Calculations on rhombohedral Pb2Sn2SeTe3 (space group R3m, #160) (biaxial ε_∥ = +1%, (0001) plane) with r²SCAN (remark: doubtful: the cells may differ in a second way, such as a distortion that only some of them made, so their differences needn't come from the stated change) yield a lowest zone-centre optic mode frequency (negative when imaginary) of -47.66 cm⁻¹.
With HSE, we obtain for rhombohedral BeHg4S4Se (space group R3m, #160) a theoretical minimum vertical band gap of 0.439 eV.
With DFT-LDA, we obtain for hexagonal TiNbC2 (space group P-6m2, #187) a mean density of states in a window of roughly ±0.2 eV centred on E_F of 0.289 states/eV per atom and an average band velocity magnitude at E_F of 5.846 10⁵ m/s.
Calculations on cubic TaRuBi (space group F-43m, #216) with r²SCAN yield a volume of 20.5 Å3/atom.
With BEEF-vdW, we obtain for monoclinic Sc3PS2 (space group C2/m, #12) a mean density of states in a window of roughly ±0.4 eV centred on E_F of 0.487 states/eV per atom.
Calculations on cubic Rb2CaZnF6 (space group Fm-3m, #225) with PET-MAD-S 1.6 (machine-learned potential) yield a formation energy of -3.30 eV/atom.
With GGA-PBEsol, we obtain for C54-TiSi2 (biaxial ε_∥ = +1.6%, (100) plane) an electron-phonon interaction constant lambda of 0.287 and a mean free path l_e of conduction electrons at 300 K of 11.11 nm.
With r2SCAN+rVV10, we obtain for tetragonal Zr2Pt2GaAs (space group I-42d, #122) (with the lattice vectors of Zr2Pt2GaSb) a theoretical minimum vertical band gap of 1.190 eV.